{"compound": "Fe2Ni7", "space_group": "P-31m", "method": "r2SCAN", "magnetization M [Bohr magnetons per atom]": 1.2}
{"compound": "matlockite-type SrBrF", "space_group": "P4/nmm", "method": "r2SCAN", "magnetization M [Bohr magnetons per atom]": 0.0}
{"compound": "tetragonal PbBi₂Nb₂O₉", "method": "r2SCAN", "magnetization M [Bohr magnetons per atom]": 0.0}
{"compound": "ZnTa2O6", "space_group": "P42/mnm", "method": "r2SCAN+rVV10", "magnetization M [Bohr magnetons per atom]": 0.0}
{"compound": "trigonal Cs₂PdC₂", "space_group": "P-3m1, No. 164", "method": "r2SCAN", "magnetization M [Bohr magnetons per atom]": 0.0}
{"compound": "tetragonal Ti₄TaC₄", "space_group": "I4/m, No. 87", "method": "r2SCAN+rVV10", "magnetization M [Bohr magnetons per atom]": 0.0}
{"compound": "orthorhombic Sc₁₂MgCo₅", "space_group": "Immm, No. 71", "method": "r2SCAN", "remark": "the magnetic order is undecided", "magnetization M [Bohr magnetons per atom]": 0.0}
{"compound": "orthorhombic TmSc₂Bi", "space_group": "Cmcm, No. 63", "method": "r2SCAN", "remark": "4f moments left out; the magnetic order is undecided", "magnetization M [Bohr magnetons per atom]": 0.4}
{"compound": "orthorhombic Mn₃Fe₃Ga₂", "space_group": "Pmmm, No. 47", "method": "r2SCAN", "magnetization M [Bohr magnetons per atom]": 0.0}
{"compound": "cubic GdNi₇O₁₂", "space_group": "Im-3, No. 204", "method": "r2SCAN", "remark": "the magnetic order is undecided", "magnetization M [Bohr magnetons per atom]": 0.0}
{"compound": "orthorhombic Na₂MgTe₂", "space_group": "Ibam, No. 72", "method": "r2SCAN+rVV10", "magnetization M [Bohr magnetons per atom]": 0.0}
{"compound": "Bi2MgSe4", "space_group": "R-3m", "method": "r2SCAN+rVV10", "magnetization M [Bohr magnetons per atom]": 0.0}
{"compound": "hexagonal Sr₅Al₅Si", "space_group": "P-6m2, No. 187", "method": "r2SCAN", "magnetization M [Bohr magnetons per atom]": 0.0}
{"compound": "orthorhombic Gd₂ScNbO₇", "space_group": "Imma, No. 74", "method": "r2SCAN", "magnetization M [Bohr magnetons per atom]": 0.0}
{"compound": "hexagonal GdZrB₄", "space_group": "P6/mmm, No. 191", "method": "r2SCAN", "magnetization M [Bohr magnetons per atom]": 0.0}
{"compound": "MgHfN2", "space_group": "I41/amd", "method": "r2SCAN", "magnetization M [Bohr magnetons per atom]": 0.0}